First-principles data

| formula | space group | case | method | remark | local magnetic moment on the Sn atom in charge state 0, within its PAW sphere [Bohr magnetons] | local magnetic moment on the Sn atom in charge state -1, within its PAW sphere [Bohr magnetons] |
|---|---|---|---|---|---|---|
| wurtzite cadmium selenide | P6_3mc, no. 186 | substitutional Sn impurity at the Se site | r²SCAN+rVV10 | the spin is unsure | 0.52 | 0.25 |